r²SCAN+rVV10 predicts that Co2PdSe6 (cobalt palladium selenide) (space group C2/m) has an average Bader volume per Co atom of 10.4 Å^3, an average Bader volume per Pd atom of 15.6 Å^3 and an average Bader volume per Se atom of 23.5 Å^3. r2SCAN predicts that Y3CS2 (space group Immm) has an E_f of -1.80 eV/atom.